At the TPSS level, the neutral point defect V$_\text{Te}$ (site 1 of 2) in monoclinic Mo$_4$S$_3$Se$_3$Te$_2$ (#6) (24-atom supercell, referenced to the pure elements) (remark: doubtful: it includes the strain energy of another functional's geometry) shows a formation energy of 1.90 eV.
According to PBEsol, the neutral point defect Zr$_\text{i}$ in tetragonal ZrHfO$_4$ (#115) (referenced to the elemental phases, 24 atoms per supercell, biaxial ε$_∥$ = -0.75% in (001)) (remark: doubtful: it includes the strain energy of another functional's geometry) has a formation energy of 3.83 eV.